DFT results

According to r2SCAN+rVV10, the (100) surface of antipolar orthorhombic (Pbca) ZrO2 (long axis a, with water at a chemical potential of -1.5 eV from a free molecule's energy at 0 K, lowest termination found) (remark: this method missed its lab check) has a surface energy of 1.71 J/m². At the r2SCAN+rVV10 level, the (111) surface of non-polar orthorhombic (Pbcn) Hf0.5Zr0.5O2 (bare, lowest termination found) (remark: not checked against measurements) shows a surface energy of 1.61 J/m². At the r2SCAN+rVV10 level, the (-101) surface of m-phase (P21/c) HfO2 (with water at a chemical potential of -1.5 eV from a free molecule's energy at 0 K, lowest termination found) (remark: this method missed its lab check) shows a surface energy of 1.63 J/m².